Relaxed structures from a DFT study of N on Si's site at the Si core of the 30° Shockley partial in SiC (F-43m)

They can include metastable forms and reference structures, such as a clean host or a free molecule. Learned potentials proposed many of the starting structures, and made any amorphous part.

The defect in the dipole's cell (C288NSi287, net moment 0.9 μB), relaxed in r2SCAN:
576
Lattice="16.4965 -15.1155 0.7512 15.6266 15.1155 -0.6638 0 0 12.3218" pbc="T T T"
C 9.607 7.233 -0.276
Si 20.338 5.347 -0.169
C 20.323 7.224 -0.174
Si 11.4 7.862 -0.197
Si 22.094 7.851 -0.231
C 11.416 9.766 -0.181
C 16.856 2.198 -0.057
Si 13.272 2.826 -0.093
Si 18.616 2.832 -0.082
C 13.222 4.713 -0.146
C 18.573 4.715 -0.127
Si 15.002 5.339 -0.125
C 14.985 7.227 -0.136
Si 16.765 7.851 -0.131
C 16.769 9.738 -0.107
Si 13.214 10.378 -0.115
Si 18.547 10.361 -0.125
C 18.565 12.247 -0.072
Si 11.67 0.3 0.042
C 13.255 12.273 -0.048
Si 15.057 12.9 -0.025
C 9.975 -0.365 0.116
Si 9.991 -2.254 0.23
Si 20.65 -2.176 0.175
C 22.526 -5.325 0.314
C 24.335 -2.75 0.33
Si 8.255 -4.819 0.366
Si 24.317 -4.678 0.384
C 8.275 -2.998 0.361
C 6.466 -5.399 0.452
Si 4.705 -2.237 0.547
Si 26.149 -2.165 0.656
C 4.73 -0.34 0.658
Si 3.043 0.318 0.743
C 31.654 -0.318 0.833
Si 29.895 0.323 0.885
C 3.234 2.209 0.914
C 26.291 -0.282 0.976
Si 5.058 2.82 0.975
Si 26.521 2.901 1.145
C 5.098 4.714 1.058
C 26.546 4.766 1.172
Si 6.906 5.319 1.188
Si 8.709 7.873 1.239
C 7.367 -0.504 1.261
C 8.785 2.144 1.317
C 24.756 2.335 1.263
C 10.524 4.703 1.326
Si 23.003 5.362 1.276
C 22.992 7.234 1.285
Si 10.567 2.809 1.384
Si 21.272 2.845 1.402
C 15.904 4.712 1.423
C 21.24 4.724 1.36
Si 12.313 5.337 1.377
Si 17.677 5.339 1.414
C 12.301 7.233 1.358
C 17.657 7.224 1.404
Si 19.432 7.849 1.377
Si 14.09 7.854 1.4
C 14.1 9.748 1.426
C 19.43 9.729 1.397
Si 15.888 10.371 1.443
C 23.098 -0.31 1.492
Si 19.622 0.323 1.543
C 14.182 2.196 1.471
C 19.522 2.205 1.461
Si 15.953 2.825 1.471
C 15.925 12.263 1.504
Si 17.715 12.894 1.494
C 12.53 -0.325 1.62
C 17.864 -0.316 1.577
Si 9.002 0.268 1.571
Si 14.286 0.31 1.582
Si 24.73 0.523 1.616
C 14.391 -12.901 1.692
Si 16.181 -12.271 1.672
C 16.229 -10.382 1.731
Si 18.019 -9.753 1.743
Si 16.227 -4.716 1.739
C 16.183 -2.832 1.687
Si 12.615 -2.21 1.707
Si 17.954 -2.201 1.682
Si 12.692 -9.734 1.782
C 12.693 -7.857 1.798
C 18.034 -7.863 1.766
Si 14.469 -7.228 1.767
Si 19.823 -7.237 1.801
C 14.451 -5.346 1.754
C 19.816 -5.345 1.781
Si 10.892 -4.736 1.816
Si 21.603 -4.711 1.827
C 10.859 -2.855 1.781
C 21.565 -2.82 1.76
Si 7.36 -2.306 1.841
Si 23.339 -2.162 1.783
C 23.416 -7.883 1.917
Si 9.14 -7.255 1.894
C 9.128 -5.386 1.908
C 25.22 -5.327 1.961
Si 5.577 -4.769 2.007
C 5.589 -2.897 2.037
Si 27.023 -4.724 2.108
Si 5.794 0.272 2.115
C 27.064 -2.829 2.185
Si 28.879 -2.214 2.26
C 2.176 -0.326 2.274
Si 0.427 0.317 2.323
C 29.02 -0.319 2.416
Si 27.294 0.328 2.513
C 5.986 2.152 2.506
C 27.376 2.228 2.651
Si 25.664 5.388 2.733
Si 7.816 2.744 2.78
Si 23.89 2.944 2.829
C 7.812 4.664 2.764
C 23.882 4.792 2.814
Si 9.606 5.321 2.838
C 9.607 7.23 2.805
Si 22.099 7.855 2.847
C 22.168 2.222 2.942
C 13.218 4.711 2.935
Si 20.344 5.348 2.91
C 14.985 7.228 2.943
C 20.327 7.227 2.904
Si 11.4 7.857 2.888
Si 16.766 7.853 2.948
C 11.418 9.756 2.909
Si 22.225 0.332 3.043
C 11.484 2.184 2.966
C 16.861 2.198 3.022
Si 13.266 2.821 2.989
Si 18.621 2.831 2.997
C 18.578 4.715 2.952
Si 15 5.338 2.955
C 16.774 9.743 2.973
Si 13.213 10.373 2.971
Si 18.556 10.367 2.955
C 13.254 12.268 3.044
C 18.596 12.259 3.006
C 15.202 -0.32 3.127
C 20.495 -0.311 3.117
Si 11.588 0.302 3.134
Si 16.956 0.313 3.107
Si 15.053 12.898 3.063
C 17.053 -12.904 3.201
Si 18.854 -12.275 3.213
C 13.517 -2.84 3.246
C 18.861 -2.832 3.247
Si 15.279 -2.204 3.216
C 9.793 -0.345 3.216
Si 13.528 -12.261 3.255
C 13.568 -10.375 3.305
C 18.904 -10.385 3.284
Si 20.702 -9.763 3.339
Si 15.349 -9.746 3.282
C 15.357 -7.86 3.303
Si 17.139 -7.232 3.303
C 11.79 -5.358 3.342
C 17.125 -5.346 3.288
Si 13.557 -4.72 3.295
Si 18.905 -4.718 3.304
Si 9.947 -2.22 3.315
Si 20.632 -2.195 3.261
C 10.035 -7.867 3.41
C 20.722 -7.866 3.355
Si 11.806 -7.233 3.351
Si 22.516 -7.239 3.429
C 22.523 -5.33 3.395
C 24.332 -2.748 3.407
C 6.46 -5.384 3.531
Si 8.221 -4.739 3.452
Si 24.316 -4.679 3.464
C 8.181 -2.822 3.453
Si 4.766 -2.246 3.623
Si 26.174 -2.186 3.728
C 4.94 -0.352 3.715
Si 3.139 0.302 3.806
C 31.646 -0.322 3.931
Si 29.902 0.32 3.988
Si 24.772 0.526 3.972
C 3.257 2.197 3.988
Si 5.072 2.808 4.048
C 26.415 -0.316 4.058
C 5.104 4.707 4.131
Si 26.538 2.907 4.224
C 26.553 4.771 4.252
Si 6.907 5.317 4.265
Si 8.708 7.871 4.318
C 8.751 2.126 4.417
C 24.784 2.34 4.353
C 10.517 4.693 4.409
C 21.238 4.727 4.444
Si 22.996 5.383 4.374
C 12.3 7.227 4.442
C 22.988 7.248 4.376
C 14.185 2.196 4.548
C 19.518 2.204 4.545
Si 10.554 2.795 4.471
Si 15.955 2.825 4.549
Si 21.269 2.846 4.483
C 15.904 4.712 4.502
Si 12.31 5.33 4.459
Si 17.678 5.338 4.492
C 17.657 7.223 4.483
Si 19.432 7.847 4.457
Si 14.09 7.851 4.482
C 14.102 9.744 4.508
C 19.428 9.726 4.48
Si 15.89 10.369 4.524
C 23.199 -0.275 4.609
Si 14.291 0.309 4.644
Si 19.6 0.319 4.642
C 15.929 12.261 4.583
Si 17.719 12.895 4.568
C 12.537 -0.328 4.668
C 17.85 -0.318 4.671
C 14.391 -12.901 4.776
Si 16.18 -12.268 4.754
C 16.229 -10.38 4.813
Si 18.018 -9.75 4.824
C 18.034 -7.861 4.847
Si 14.471 -7.227 4.849
C 14.451 -5.346 4.837
Si 16.226 -4.718 4.821
C 10.86 -2.859 4.837
C 16.178 -2.833 4.772
C 21.576 -2.812 4.84
Si 12.616 -2.212 4.774
Si 17.947 -2.204 4.766
Si 8.931 0.26 4.823
Si 12.697 -9.73 4.862
C 12.695 -7.854 4.881
Si 19.824 -7.236 4.882
C 19.818 -5.342 4.861
Si 10.894 -4.737 4.884
Si 21.606 -4.708 4.907
Si 23.361 -2.148 4.87
C 23.416 -7.886 4.996
Si 9.139 -7.25 4.958
C 9.129 -5.385 4.955
C 25.217 -5.329 5.042
Si 5.575 -4.775 5.099
C 5.577 -2.907 5.149
Si 7.338 -2.3 5.103
Si 27.021 -4.729 5.194
C 27.056 -2.831 5.28
C 2.192 -0.324 5.324
Si 28.872 -2.211 5.35
Si 0.441 0.316 5.386
Si 5.718 0.289 5.368
C 28.995 -0.314 5.524
Si 27.25 0.345 5.604
C 5.954 2.176 5.605
C 7.338 -0.492 5.681
C 27.377 2.232 5.736
C 7.807 4.672 5.846
Si 25.66 5.39 5.811
Si 7.797 2.759 5.872
Si 23.896 2.899 5.901
C 23.889 4.765 5.898
Si 9.604 5.322 5.92
C 9.607 7.23 5.885
Si 22.094 7.854 5.933
C 11.5 2.185 6.044
C 22.166 2.227 6.023
C 13.222 4.713 6.015
C 18.573 4.715 6.033
Si 15.002 5.338 6.035
Si 20.338 5.348 5.991
C 14.986 7.226 6.024
C 20.323 7.225 5.986
Si 11.401 7.857 5.97
Si 16.765 7.851 6.029
C 11.419 9.757 5.992
Si 18.548 10.361 6.036
Si 22.267 0.352 6.113
C 16.856 2.198 6.103
Si 13.272 2.826 6.067
Si 18.615 2.832 6.078
C 16.77 9.738 6.054
Si 13.215 10.372 6.052
C 18.566 12.246 6.089
C 13.259 12.266 6.126
Si 15.061 12.897 6.144
C 15.183 -0.319 6.212
C 20.525 -0.306 6.193
Si 11.67 0.3 6.202
Si 16.943 0.313 6.193
C 17.059 -12.905 6.277
Si 13.532 -12.262 6.338
Si 18.859 -12.276 6.288
C 13.506 -2.836 6.328
C 18.864 -2.83 6.327
Si 15.271 -2.203 6.298
Si 20.636 -2.191 6.338
C 9.976 -0.365 6.276
C 13.569 -10.376 6.386
C 18.906 -10.385 6.359
Si 20.704 -9.768 6.416
Si 15.35 -9.746 6.363
C 15.358 -7.861 6.384
C 20.723 -7.87 6.434
Si 11.802 -7.229 6.431
Si 17.14 -7.232 6.384
C 11.781 -5.351 6.424
C 17.127 -5.346 6.369
Si 13.552 -4.718 6.376
Si 18.906 -4.717 6.384
Si 9.992 -2.253 6.391
C 10.026 -7.855 6.491
Si 22.516 -7.243 6.509
C 22.52 -5.334 6.476
Si 8.256 -4.818 6.528
Si 24.311 -4.686 6.545
C 8.275 -2.997 6.522
C 24.317 -2.759 6.492
C 6.466 -5.398 6.614
Si 4.706 -2.238 6.708
Si 26.138 -2.184 6.807
C 4.731 -0.34 6.82
Si 3.044 0.318 6.906
C 31.665 -0.321 7.012
C 26.275 -0.281 7.125
Si 29.912 0.32 7.064
C 3.234 2.209 7.076
Si 5.059 2.82 7.137
C 5.098 4.713 7.22
Si 26.537 2.902 7.297
C 26.546 4.763 7.329
Si 6.906 5.319 7.35
C 7.367 -0.503 7.422
C 24.766 2.314 7.447
Si 8.709 7.87 7.399
C 8.785 2.144 7.478
Si 10.568 2.809 7.545
C 10.525 4.703 7.487
C 21.235 4.73 7.524
Si 12.314 5.335 7.539
Si 22.995 5.376 7.45
C 12.302 7.229 7.523
C 22.988 7.243 7.459
Si 19.432 7.849 7.537
C 14.182 2.196 7.632
C 19.516 2.207 7.623
Si 15.952 2.825 7.632
Si 21.262 2.853 7.559
C 15.903 4.712 7.584
Si 17.676 5.339 7.573
C 17.657 7.224 7.565
Si 14.092 7.852 7.562
C 14.103 9.744 7.59
C 19.43 9.73 7.558
Si 15.891 10.368 7.606
C 17.86 -0.316 7.748
C 23.135 -0.296 7.698
Si 9.003 0.268 7.732
Si 14.285 0.31 7.744
Si 19.614 0.323 7.717
Si 24.734 0.522 7.697
C 15.929 12.26 7.669
Si 17.717 12.893 7.657
Si 16.187 -12.27 7.834
Si 17.952 -2.201 7.846
C 12.529 -0.325 7.781
C 14.4 -12.902 7.856
C 16.231 -10.381 7.893
Si 18.02 -9.753 7.905
Si 12.695 -9.733 7.94
C 18.034 -7.863 7.927
Si 14.47 -7.228 7.928
C 14.451 -5.346 7.915
C 19.816 -5.344 7.942
Si 16.227 -4.717 7.901
C 10.858 -2.855 7.943
C 16.182 -2.832 7.851
C 21.566 -2.818 7.922
Si 12.615 -2.21 7.869
C 12.693 -7.857 7.959
Si 19.824 -7.237 7.962
Si 10.892 -4.736 7.978
Si 21.602 -4.713 7.987
Si 7.36 -2.305 8.003
Si 23.341 -2.172 7.954
C 23.416 -7.884 8.079
Si 9.139 -7.251 8.058
C 9.127 -5.384 8.071
C 25.219 -5.33 8.121
Si 5.577 -4.768 8.169
C 5.59 -2.896 8.198
Si 27.018 -4.719 8.273
Si 5.796 0.272 8.276
C 27.047 -2.808 8.354
Si 28.868 -2.218 8.425
C 2.18 -0.326 8.439
Si 0.433 0.316 8.491
C 28.983 -0.32 8.592
Si 27.264 0.357 8.678
C 5.987 2.152 8.668
C 27.391 2.234 8.8
Si 7.817 2.744 8.942
C 7.813 4.665 8.925
Si 25.661 5.376 8.892
Si 23.873 2.921 8.988
C 23.886 4.769 8.982
Si 9.606 5.321 9
C 9.608 7.231 8.966
Si 11.4 7.859 9.049
Si 22.096 7.861 9.013
C 11.483 2.184 9.127
C 22.153 2.236 9.096
C 13.219 4.709 9.096
C 18.574 4.717 9.113
Si 15 5.337 9.116
Si 20.338 5.352 9.072
C 14.986 7.226 9.105
C 20.324 7.23 9.067
Si 16.767 7.852 9.11
C 16.776 9.741 9.134
C 11.417 9.762 9.068
Si 13.214 10.374 9.131
Si 18.557 10.366 9.116
Si 22.248 0.364 9.21
C 16.858 2.199 9.183
Si 13.265 2.82 9.15
Si 18.616 2.834 9.158
C 13.251 12.268 9.203
C 18.598 12.258 9.168
Si 15.05 12.898 9.223
C 15.198 -0.32 9.289
C 20.521 -0.301 9.287
Si 11.587 0.302 9.295
Si 16.951 0.314 9.271
C 17.055 -12.904 9.365
Si 13.541 -12.258 9.413
Si 18.856 -12.274 9.375
C 18.905 -10.383 9.446
Si 15.35 -9.744 9.443
C 17.128 -5.343 9.45
C 13.516 -2.841 9.408
C 18.87 -2.825 9.41
Si 15.277 -2.204 9.378
Si 20.643 -2.183 9.424
C 9.792 -0.345 9.377
C 13.568 -10.375 9.464
Si 20.703 -9.761 9.501
C 15.358 -7.86 9.464
C 20.723 -7.863 9.516
Si 11.804 -7.238 9.511
Si 17.141 -7.229 9.464
C 11.789 -5.362 9.503
Si 13.556 -4.723 9.456
Si 18.91 -4.712 9.465
Si 9.947 -2.22 9.476
C 10.033 -7.877 9.571
Si 22.517 -7.238 9.591
C 22.525 -5.326 9.555
Si 8.22 -4.738 9.615
Si 24.316 -4.687 9.624
C 8.181 -2.821 9.614
C 24.323 -2.762 9.556
C 6.458 -5.38 9.695
Si 4.767 -2.245 9.785
Si 26.113 -2.146 9.878
C 4.942 -0.351 9.876
Si 3.142 0.303 9.968
C 31.633 -0.32 10.091
N 24.752 0.567 10.085
C 26.152 -0.18 10.199
Si 29.884 0.325 10.151
C 3.258 2.198 10.15
Si 5.074 2.81 10.21
C 5.105 4.709 10.292
C 24.78 2.117 10.437
Si 26.531 2.849 10.37
C 26.528 4.727 10.408
Si 6.909 5.319 10.426
Si 22.994 5.375 10.532
C 22.987 7.242 10.534
Si 8.71 7.873 10.479
C 8.751 2.126 10.578
Si 10.554 2.795 10.632
Si 21.261 2.853 10.644
C 10.517 4.694 10.57
C 21.234 4.73 10.604
Si 12.31 5.331 10.62
C 12.3 7.228 10.601
C 17.657 7.223 10.646
Si 19.43 7.848 10.619
Si 14.09 7.851 10.642
C 19.428 9.727 10.643
C 23.384 -0.168 10.673
C 14.184 2.196 10.71
C 19.514 2.208 10.704
Si 15.954 2.825 10.711
C 15.903 4.712 10.664
Si 17.676 5.339 10.654
C 14.103 9.744 10.667
Si 15.891 10.369 10.683
C 15.929 12.261 10.741
Si 17.718 12.895 10.728
C 12.536 -0.328 10.829
C 17.852 -0.315 10.828
Si 14.289 0.309 10.806
Si 19.604 0.324 10.8
C 14.388 -12.898 10.938
Si 16.18 -12.267 10.916
C 16.18 -2.833 10.933
Si 12.615 -2.213 10.936
Si 17.951 -2.2 10.927
C 16.229 -10.377 10.974
Si 12.686 -9.75 11.022
Si 18.02 -9.746 10.985
C 12.686 -7.869 11.041
C 18.038 -7.854 11.008
Si 14.466 -7.234 11.01
Si 19.83 -7.226 11.043
C 14.449 -5.35 10.998
C 19.832 -5.324 11.022
Si 10.892 -4.74 11.045
Si 16.226 -4.718 10.983
C 10.859 -2.861 10.998
C 21.614 -2.761 10.999
Si 23.425 -2.103 11.025
Si 8.931 0.26 10.984
Si 9.138 -7.256 11.119
C 9.128 -5.39 11.116
Si 21.626 -4.684 11.068
C 23.418 -7.883 11.157
C 25.219 -5.324 11.201
Si 5.574 -4.773 11.261
Si 27.016 -4.708 11.343
C 5.577 -2.905 11.311
Si 7.338 -2.299 11.264
C 27.04 -2.789 11.416
Si 28.859 -2.2 11.499
C 2.191 -0.323 11.482
Si 0.438 0.317 11.542
Si 5.719 0.289 11.529
C 28.929 -0.303 11.651
C 7.339 -0.492 11.843
Si 27.16 0.366 11.771
C 5.954 2.176 11.766
C 27.363 2.24 11.901
Si 7.798 2.76 12.033
Si 23.907 2.834 12.041
C 7.807 4.673 12.007
C 23.9 4.723 12.023
Si 25.659 5.372 11.969
Si 9.604 5.324 12.081
C 11.5 2.185 12.205
C 22.162 2.229 12.174
C 20.549 -0.295 12.322
Si 22.316 0.368 12.255
C 17.058 -12.904 12.437
Si 18.859 -12.275 12.449
C 15.182 -0.319 12.371
Si 16.943 0.313 12.351
Si 13.521 -12.262 12.5
C 13.563 -10.377 12.547
C 18.907 -10.383 12.52
Si 15.346 -9.746 12.524
C 15.358 -7.861 12.544
Si 17.141 -7.23 12.544
C 17.13 -5.343 12.529
Si 13.551 -4.72 12.537
Si 18.912 -4.71 12.545
C 13.506 -2.837 12.488
C 18.875 -2.822 12.485
Si 15.271 -2.203 12.458
Si 20.705 -9.765 12.576
C 10.025 -7.868 12.649
C 20.725 -7.865 12.595
Si 11.799 -7.236 12.592
C 11.779 -5.356 12.584
Si 22.518 -7.237 12.669
